First-principles data

Compound  Symmetry  Theory  Heat of formation [eV/atom]
NiRu$_2$Zn  #123  revPBE  0.13